At the GGA-PBEsol level, Ti$_2$RhNi (space group P4/mmm) shows a softest optical mode frequency at q = 0 (negative if unstable) of 78.19 1/cm.

At the evGW0@r²SCAN level, BeHg$_2$ZnTe$_4$ (space group R3m) ((10$\bar{1}$0)-plane biaxial strain: +2.4%) shows a theoretical bandgap energy of 0.53 eV.

According to MACE-MPA-0 (machine-learned potential), AuGa (space group P6$_3$/mmc) (same cell size and shape as AuSn) (remark: without LO-TO splitting) has an ω$_{max}$(Γ) of 134 1/cm.

According to rVV10, Re5S6Se4 (space group Cm) has a theoretical bandgap energy of 0.00 eV.

At the GGA-PBEsol level, Y$_3$PdAg$_2$ (space group P4/mmm) (remark: without LO-TO splitting) shows an ω$_{max}$(Γ) of 165 1/cm.

At the PET-MAD-S 1.6 (machine-learned potential) level, ZrVC (space group I$\bar{4}$2d) shows a V/N of 13.9 Å^3/atom.

At the HSE12s level, EuMn$_2$Bi$_2$ (space group P$\bar{3}$m1) (remark: not the ground state; without LO-TO splitting) shows an ω$_{max}$(Γ) of 161 1/cm.

According to HSE, MgZn4Se2Te3 (space group I-4m2) (+2.4% uniaxial strain along [001], other dimensions held) has a theoretical bandgap energy of 1.96 eV.